When an interstitial chlorine atom (Cl_i) in beta-Ga2O3 (at the energy minimum of the migration path) is calculated with PBEsol (remark: a rival form or path lies close; not checked against measurements), the charge-state -1 relaxation volume, Fermi level pinned to the valence band edge is 17.9 Å3 and the relaxation volume (charge state -1, electron reservoir at the CBM) is 10.6 Å3.

When an O atom (bonded to 3 In and 1 Ga at 1.94 to 2.44 Å) in amorphous In-Ga oxide (In:Ga = 2:1) (defect-free, quenched sample 2) is calculated with r2SCAN (remark: such values missed their lab check; a learned potential made the glass), the ¹⁷O quadrupolar coupling constant C_Q is 3.56 MHz and the ηQ is 0.68.

We ran rev-vdW-DF2//r2SCAN+rVV10 on the reaction [C2H5O]* + MoO2Cl2 → Cl* + [C2H5O]MoO2Cl at a full inhibitor layer of ethanol (bound by EtOH + OH* → C2H5O* + H2O; 4.7 per nm²) on amorphous Ta2O5 surface bearing 4.7 OH groups per nm² (simulation cell cross-section 1.27 nm²) (remark: not checked against measurements; from a constrained structure, not a true saddle; one patch of a glass that a learned potential made; the products lie above the transition state; the slab has a lower form) and found that its TS energy relative to separated reactants is -0.40 eV.

When the reaction TaCp(CO)* → Ta(CO)* + (Cp)* on Al-terminated Al3Ta(110) is calculated with harmonic transition-state theory on optB88-vdW//rev-vdW-DF2 (remark: the same calculation in rev-vdW-DF2 missed its lab check on barriers; only an estimate, as no saddle converged), the log10 of the forward rate constant in s⁻¹ at 200 °C is -13.2, the log10 of the forward rate constant in s⁻¹ at 300 °C is -8.6, the log10 of the forward rate constant in s⁻¹ at 400 °C is -5.3 and the log10 of the reverse reaction rate per site in s⁻¹ at unit coverages and 300 °C is 7.1.

When the H-decorated (11-23)[1-100] symmetric tilt grain boundary in hcp Ru (interstitial solute, N/A = 3.63 nm⁻²) is calculated with r2SCAN + Landauer transport (remark: this method missed its lab check on pure metals' clean boundaries; the solute changed the boundary's structure; may not be converged), the additional specific resistance due to the solute is -0.051 fΩ m², the resistance-area product is 0.598 fΩ m², the electron reflection coefficient R (mean) is 51.0 % and the G/A (Landauer) is 0.8530 ×10¹⁵ S/m².

When a free-standing (011) film of 8 cation layers cut from monoclinic (P21/c) Hf0.5Zr0.5O2 (Hf and Zr in alternate planes, at +3% biaxial strain, bare) is calculated with r2SCAN+rVV10 (remark: not checked against measurements), the average M–O_2c bond length at the lower-vacuum-level surface is 1.98 angstrom, the mean Bader partial charge of O with cation coordination number 2 at the lower-vacuum-level termination is -1.21 e, the average M–O_3c bond length at the lower-vacuum-level surface is 2.14 angstrom and the mean Bader partial charge of O with cation coordination number 3 at the lower-vacuum-level termination is -1.33 e.

When an interstitial hydrogen atom (H_i) in wurtzite GaN [P63mc] (charge +1, C3v symmetry, local vibrational mode: the 2nd highest of 2, mostly of atoms other than the defect's H, 2-fold degenerate, in a phonon gap) is calculated with PBEsol at r2SCAN's lattice (remark: its lab check passed, but had no case like this), the harmonic frequency ω is 490 cm^-1.

We ran transition-state theory on ωB97M-V//r2SCAN+rVV10 on the reaction O-H* + Hf(NMe2)4 → O-Hf(NMe2)3* + HNMe2 (Hf(NMe2)4 = tetrakis(dimethylamido)hafnium) on amorphous HfO2 with 6.7 OH per nm² (1.19 nm² cell, gas at 10 Pa) (remark: r2SCAN+rVV10 missed its lab check on sticking probabilities; a lower path may exist; includes a rearrangement of the surface; one patch of a glass that a learned potential made; with estimated vibrations) and found that its kB T² d ln k/dT for the reaction from the adsorbed state at 250 °C is 0.18 eV and its decadic logarithm of the rate coefficient in s⁻¹ for reaction out of the adsorbed state at 250 °C is 10.3.

When an O atom (bonded to 1 In and 3 Zn; 2.61 Å from the defect) at interstitial H (charge -1; as a hydroxyl; nearest metals Zn at 2.3 Å, In at 2.5 Å, In at 2.8 Å, Zn at 2.8 Å and Ga at 3.1 Å) in amorphous In-Ga-Zn oxide (In:Ga:Zn = 1:1:2) is calculated with LAK on r2SCAN geometries (remark: such values missed their lab check; a learned potential made the glass; it may ionize in a larger cell; metals trap two of the electrons, and in HSE06 such forms are almost never as stable as charge +1; includes a lasting rearrangement of the glass), the ¹⁷O quadrupolar coupling constant C_Q is 1.25 MHz.

When rock-salt YBi [Fm-3m] (r2SCAN structure) is calculated with r2SCAN (remark: without dispersion, so weakly bound layers or chains may lie too far apart), the ρ₀λ product (constant mean free path approximation) is 80.2 ×10⁻¹⁶ Ω m².

We ran HSE06 on Ga on Cd's site in zinc-blende CdS [F-43m] (remark: a further charge may be stable; this method missed its lab check) and found that its highest stable charge state is 1 e and its lower limit of the stable charge states is 0.00 e.

We ran PBE0-D3(BJ)//ωB97X-D3(BJ) on the process e⁻ + Hf(NCO)4 → Hf(NCO)3⁻ + NCO (DEA, gas phase) (remark: not checked against measurements) and found that its 0 K thermochemical threshold energy is 4.20 eV.